Simulation summary

Calculations on the Al3InAs4/Ge7Sn heterostructure with an anion-first interface and +1% strain in Ge7Sn with HSE06 with PBE spin-orbit shift and PBE potential alignment (remark: positive if it keeps its carrier in the second material) yield a valence band edge offset of 0.828 eV and a ΔEc of 1.20 eV.
Calculations on hexagonal Y2Sn (10-12) (P63/mmc, hexagonal) with DFT-r2SCAN yield a γ_surf of 1.03 J/m^2.
Calculations on NdMg2Ni (Cmcm) with DFT-r2SCAN yield a crystal density of 4.83 g cm⁻³, an energy above the lowest-energy combination of other phases of 0 meV atom⁻¹ and a DOS(EF) of 0.60 per eV per atom.
Calculations on tetragonal Rh4Pt2AuBe3 (P4mm, tetragonal) with DFT-PBEsol yield a formation energy from the elements of -0.34 eV per atom.
Calculations on Ba(BrO3)2·H2O (C2/c) with DFT-r2SCAN yield a mean atomic volume of 14.4 Å³ per atom.
With DFT-r2SCAN, we obtain for double perovskite barium lutetium tantalate a formation energy from the elements of -3.49 eV per atom.
Calculations on high-temperature barium metasilicate with DFT-r2SCAN yield a net magnetization of 0.00 μB/atom.
Calculations on tetragonal Na4Pt2B (I4/mmm, tetragonal) with DFT-r2SCAN yield a calculated band gap of 0.00 eV.
Calculations on tetragonal In2ZrBr6 (1 0 1) (I4/m, tetragonal) with the study of adsorption in HSE06 (starting from r2SCAN+rVV10's structures) yield a H adsorption energy (HSE06) of 1.48 eV.
Calculations on trigonal BaSn2 (10-11) (P-3m1, trigonal) with DFT-PBE yield a γ_surf of 0.48 J/m^2.
With r2SCAN+rVV10, we obtain for orthorhombic RbBaInTe3 (1 3 0) (Cmcm, orthorhombic) a γ_surf of 0.28 J/m^2.
Calculations on Pt2Br3Cl (P21) with DFT-r2SCAN yield a mean atomic volume of 28.0 Å³ per atom.
Calculations on orthorhombic TmScPt (Pnma, orthorhombic) with DFT-r2SCAN yield a crystal density of 10.38 g cm⁻³, an energy above the lowest-energy combination of other phases of -20 meV atom⁻¹ and a DOS(EF) of 0.92 per eV per atom.
With r2SCAN+rVV10, we obtain for orthorhombic Ca2BeAs2 (Ibam, orthorhombic) a crystal density of 3.68 g cm⁻³, an energy above the lowest-energy combination of other phases of -53 meV atom⁻¹ and a cohesive energy of 4.03 eV per atom.
With r2SCAN+rVV10, we obtain for antimony substituting for tellurium (SbTe) in orthorhombic LiZn2AlTe4 (Pnma, orthorhombic) an acceptor emission bandwidth at RT of 0.44 eV and a Huang-Rhys factor of the defect of 43.1.
Calculations on the ZIF built from Mg nodes and 2-CH3 linkers containing F in positions 4 and 5 with PBE perturbation theory with r2SCAN-D4 force constants yield a static permittivity of 2.06.